PBE+D3(BJ) gives V2WMoS8 (Pmm2) (+0.75% biaxial strain in the (010) plane) an a-axis lattice constant of 3.169 Å, a unit-cell parameter b of 11.73 Å, a unit-cell edge length c of 5.501 Å, a ρ of 5.182 g/cm3, an avg. NN distance rNN of 2.362 Å and a minimum first-shell distance around Mo of 2.390 Å.
PBEsol predicts that Bi2FeGaO6 (No. 146) has a ρ of 8.675 g/cm3, an avg. NN distance rNN of 2.015 Å, an a-axis lattice constant of 5.550 Å, a unit-cell edge length c of 13.77 Å and an average Bi-site bond length (3 nearest neighbors) of 2.309 Å.